Simulation summary

Q: What does DFT-r2SCAN give for Si-terminated fluorite NiSi2(111) under a thin melt-quenched Ta layer (26 added atoms per nm², averaged over 2 structures, slab cut so its surface layer lies 0.78 Å above the subsurface (Ni) layer, lateral cell area 151 Å²) (remark: a learned potential made the layer)?
A: The mean Ni-Ta bond length between added atoms and substrate is 2.88 Å and the mean Si-Ta bond length between added atoms and substrate is 2.70 Å.

Task: estimate the DFT-r2SCAN result for MnP-type NiSi(010) with one adsorbed Ta atom per cell (114 Å² surface cell).
Answer: mean Ni-Ta bond length between added atoms and substrate 2.70 Å and mean Si-Ta bond length between added atoms and substrate 2.51 Å